Formula; Case; Method; Remark; Result
atomic F adsorbed on bare Pd(111); coverage 0.95 per nm²; RPA@PBEsol//r2SCAN+rVV10; not checked against measurements; Ead (negative values indicate attraction to the surface) -2.65 eV
α-cristobalite SiO2(101) with 4.9 NH2 per nm²; "band of the antisymmetric C-H stretch of CH3 bonded to N (the higher in wavenumber of 2 such; 2 modes per cell) at the reacting site after the step N-H* + Hf(NEtMe)4 → N-Hf(NEtMe)3* + HNEtMe, 1.6 nm² cell"; r2SCAN+rVV10; "such values missed their lab check in r2SCAN+rVV10; one of several forms of this termination; the product may have lower forms"; "harmonic freq. (intensity-weighted avg.) 3062 cm⁻¹; anharmonic wavenumber ν̃_anh (Morse approximation) 2928 cm⁻¹; harmonic wavenumber ν̃ of the deuterated analogue (D instead of H) 2263 cm⁻¹"
hydrolytic cleavage in water of the germanium–hydrogen bond of germanium modeled as a GeH(GeH3)(OH)–H cluster; 3 further explicit waters, in pure water, direct path with no adduct; LC-ωPBE-D3(BJ)/SMD//B3LYP-D4; this method missed its lab check; "free energy of the pre-reaction complex with respect to the isolated reactants at 25 °C 14.8 kJ/mol; transition-state Gibbs energy with respect to the separated reactants at 25 °C (Ge-O bond forming, Ge-H bond breaking, 3 hydrogen transfers) 163.3 kJ/mol; relative Gibbs energy of the post-reaction complex (25 °C, separated reactants as zero) -0.2 kJ/mol"
Si3≡C• dangling bond near the SiO2/4H-SiC polar-face interfaces, model 3; 0.8 Å into the 4H-SiC from interface 2, the C face, (000-1), of 4H-SiC against SiO2, total charge +1, reaction: C-H → bare C + H in a nearby bond; HSE06 hybrid DFT; "one path at one site in one model; the bonds that change differ from those named; this method missed its lab check"; "energy of the transition state relative to the neutral passivated site alone and a hole at the valence edge of 4H-SiC 3.15 eV; energy of the final state relative to the neutral passivated site alone and a hole at the valence edge of 4H-SiC 2.31 eV"
gaseous ReCl4; name: rhenium tetrachloride; CCSD(T)//ωB97X-D3(BJ); not checked against measurements; "VIE 8.76 eV; first adiabatic ionization energy 8.28 eV; vertical EA 2.62 eV; electron affinity E(optimized neutral) − E(optimized anion) 3.67 eV; VDE (anion) 4.47 eV"
Al(acac) adsorbed on Al-terminated θ-CuAl2(001) precovered with 10.9 O per nm²; 1.46 nm² cell, acac: acetylacetonate; rev-vdW-DF2; "the surface itself rearranges; the layer rearranges into a lower form than its reference; may include a further rebuilding of the surface"; "net Bader charge of the adsorbate 1.49 e; ΔΦ (after minus before adsorption) -1.22 eV; maximum harmonic vibrational wavenumber of the adsorbate 3119 cm⁻¹"
the aqueous cleavage of the Si-O bond of Si(CH3)(OH)2-OH (a cluster model of a low-k organosilicate) by H3PO4; 3 further explicit waters, etchant at 1 mol/L, associative path; LC-ωPBE-D3(BJ)/SMD//B3LYP-D4; this method missed its lab check; "free energy of the pre-reaction complex with respect to the isolated reactants at 25 °C 16.6 kJ/mol; G(TS1) − G(separated reactants) for Si–O bond formation with H transfer at 25 °C 74.9 kJ/mol; Gibbs free energy at 25 °C of adduct intermediate Int1 referenced to the infinitely separated reactants 51.2 kJ/mol; Gibbs free energy change from the separated reactants to the second intermediate, an adduct, at 25 °C 60.5 kJ/mol; relative Gibbs energy of the post-reaction complex (25 °C, separated reactants as zero) 7.1 kJ/mol"
SiHOCH(CH2N(CH3)2)(CH3)/δ-Ni2Si(100) (Ni-terminated, cell axes b < a < c); -; rev-vdW-DF2; -; "net Bader charge of the adsorbate 0.38 e; adsorbate-induced work function change, one adsorbate per 1.05 nm² -0.83 eV; maximum harmonic vibrational wavenumber of the adsorbate 3047 cm⁻¹"
complex formation equilibrium [Al(H2O)6]³⁺ + C4H4O6²⁻ ⇄ [Al(C4H4O6)(H2O)4]⁺ + 2 H2O in aqueous medium; ligand, in any protonation state: L-tartrate; ωB97M-V/SMD//B3LYP-D4 with no outer waters; "this method missed its lab check; the method's mean absolute error on like measurements is 8.1 log units"; "lg K for complex formation at 25 °C 19.7; standard Gibbs free energy of reaction at 25 °C -112.2 kJ/mol"
hydroxylated α-Al2O3(0001) surface with 15.3 bridging OH groups per nm²; "surface O atom (bonded to Al, and to Si of the adsorbate; accepting an H bond from O; 0.3 Å above the adsorbate-free surface's top heavy atom) beside the adsorbed product of the step O-H* + SiCl4 → O-SiCl3* + HCl, coverage 0.73 per nm²"; r2SCAN ΔSCF on r2SCAN+rVV10 geometries; "its lab check passed, but had no case like this; the product may have lower forms"; "O 1s core ionization energy (relative to the vacuum level of the surface with no adsorbate, calibrated using one experimental peak) 535.53 eV; O 1s binding energy shift relative to the substrate peak 1.29 eV; O 1s initial-state shift vs. the substrate line 1.13 eV; O 1s final-state shift vs. the substrate line 0.16 eV"
the gas-phase ion-pair formation e⁻ + InBr3(thf) → InBr2(thf)⁺ + Br⁻ + e⁻; thf: tetrahydrofuran; r2SCAN-D4//ωB97X-D3(BJ); not checked against measurements; Eth (thermochemical, 0 K) 6.75 eV
gas-phase dissociation GeMeF → GeMe + F; -; PBE0-D3(BJ)//ωB97X-D3(BJ); not checked against measurements; D_0 5.31 eV
a shorted capacitor of polar (Pca21) Hf0.5Zr0.5O2 (001) between Mo(110) electrodes; 8 cation planes thick, ordered alloy, bcc Mo strained to fit the film, abrupt single-domain model, polarization counted from cubic fluorite, with W in place of all the outermost cations and 1 O added for each outermost cation at its top interface, polarized toward the top interface, at the interface that the polarization points away from; r2SCAN+rVV10; not checked against measurements; "out-of-plane separation Δz between the film's outermost cations and the electrode's terminating plane 2.79 Å; interface-plane rumpling on the electrode side 0.27 Å; Bader charge per unit area of the electrode half nearer the interface 3.02 e/nm²; mean Bader charge on the outermost oxygen atoms of the film -1.25 e; height of the film's outermost O atom relative to its last cation plane 1.47 Å"
amorphous SiOC (9 at.% C, no H, modeled as Si42C10O64); reaction Si-C + NH3 → Si-NH2 + H-C of one molecule with one Si-C bond, at one 1.96 Å bond picked for a low product, with the attacked Si bonded to 3 O and 1 C, and the leaving C to 4 Si at angles of 105°, 106° and 127° to the bond; PBE0-D3(BJ) on r2SCAN+rVV10 geometries; "not checked against measurements; the glass is a bond-switching model; other bonds change too"; reactant complex energy with respect to the isolated molecule and the empty glass -0.60 eV
aqueous SiH(GeH3)(SiH3)-GeH3 + HF2⁻ reaction (Si–Ge cleavage, SiGe cluster model); 3 further explicit waters, etchant at 1 mol/L, associative path; ωB97M-V/SMD//B3LYP-D4; "this method missed its lab check; no saddle was found, so a constrained structure stands in for it"; free energy of the second transition state (Si–Ge bond breaking) relative to the isolated reactants at 25 °C 89.4 kJ/mol
amorphous InGaZnO4 of low density (4.75 g/cm³); "O atom (bonded to 2 In and 1 Zn; 3.48 Å from the defect) at interstitial H (charge +1; as a hydroxyl; nearest metals Zn at 2.6 Å, Zn at 2.6 Å and In at 3.1 Å)"; r2SCAN meta-GGA; "not checked against measurements; a learned potential made the glass; without the cell's charged background, about 0.2 eV higher per unit of positive charge; with the core hole its sign may differ"; "initial-state O 1s core-level shift (CLS) from the mean O binding energy in the defect-free film 0.15 eV; initial-state contribution to the O 1s binding energy shift, referenced to the same atom with no defect present 0.09 eV"
NH adsorbed on silicon-terminated CoSi2(111) after deposition of 16.1 at./nm² of silicon; 1.12 nm² cell; optB88-vdW//rev-vdW-DF2; the same calculation in rev-vdW-DF2 missed its lab check on clean surfaces; "formation energy ΔEf with respect to gaseous NH3 and H2 0.50 eV; shift in adsorption energy vs. the clean surface (positive if weaker) 0.29 eV"
GeH4 adsorbed on bare NiSi(010), in the setting Pnma, whose b is the shortest axis; coverage 0.89 per nm², intact; RPBE; "not checked against measurements; partly dissociated, with a bond stretched by over 18%; the thin slab distorts; the surface is metastable, as it has a lower form; at best metastable, as a reacted form is lower in r2SCAN+rVV10"; Ead (negative values indicate attraction to the surface) -0.11 eV
reaction Mo(N(CH3)2)4(NH2)* → Mo(N(CH3)2)3(NH2)* + N(CH3)2* on Mo/N-terminated β-Mo2N(001); -; r2SCAN+rVV10//rev-vdW-DF2; "this method puts whole depositions too far uphill; may include the slab's own magnetism"; reaction energy with each species adsorbed separately -0.59 eV
H/Si(001)-(2×1) with one subsurface C atom under the active site; reaction H* + H* → H2(g) (recombinative desorption) at neighbouring atoms of two dimers in one row (Si-H and Si-H), 2.36 nm² cell; HSE06-D3(BJ)//r2SCAN+rVV10; not checked against measurements; "energy of reaction to the separated products 2.42 eV; reaction energy, final state = products on the surface before desorption 2.33 eV; desorption energy of the gaseous product 0.08 eV"
second transition state in the aqueous cleavage of the Si-O bond of Si(OSiH3)2(OCH3)-OSiH3 (a cluster model of SiO2) by acid hydrolysis with H3O⁺; "3 further explicit waters, etchant at 1 mol/L, associative path; at this point: Si-O breaks"; B3LYP-D4/C-PCM; -; "length of the Si–O bond to the leaving group 2.315 Å; abs(ν_imag) 111 cm⁻¹"
gaseous TaCl2(OEt); name: dichloro(ethoxo)tantalum; binary-encounter-Bethe (BEB) theory on Hartree-Fock orbitals with an ωB97M-V threshold; "not checked against measurements; Hartree-Fock's electronic state may differ from DFT's; spin-contaminated"; "total electron ionization cross section at 8 eV 0.293 Å²; total electron ionization cross section at 10 eV 0.891 Å²; total electron ionization cross section at 12 eV 1.40 Å²; total electron ionization cross section at 15 eV 2.98 Å²; total electron ionization cross section at 20 eV 6.86 Å²; total electron ionization cross section at 30 eV 12.2 Å²"
clean (0001) facet of Ru; "reaction CH3O3S* → CH3* + O3S* at a full inhibitor layer of methanesulfonic acid (bound by MeSO3H → CH3SO3* + ½ H2; 5.7 per nm²), 1.57 nm² cell"; rev-vdW-DF2//r2SCAN+rVV10; r2SCAN+rVV10 missed its lab check on layers' densities and losses; activation barrier 1.31 eV
amorphous In-Ga-Zn-O (In:Ga:Zn = 1:2:1); "O atom (neighbours Ga at 1.82 Å (which has 4 O), Zn at 1.99 Å (4 O), In at 2.16 Å (4 O); 3.06 Å from the defect) at an O vacancy (charge +1; the missing O was bonded to 1 In and 2 Ga; nearest metals Ga at 1.7 Å, In at 1.8 Å, Ga at 2.8 Å, Zn at 3.3 Å and Ga at 3.4 Å)"; LAK on r2SCAN geometries; "not checked against measurements; a learned potential made the glass; this form is never the stable one in HSE06"; "¹⁷O isotropic hfcc -46.9 MHz; ¹⁷O hyperfine principal value (smallest in magnitude) -33.2 MHz; ¹⁷O hyperfine principal value (intermediate in magnitude) -33.5 MHz; oxygen-17 principal hyperfine parameter A of largest magnitude -73.9 MHz"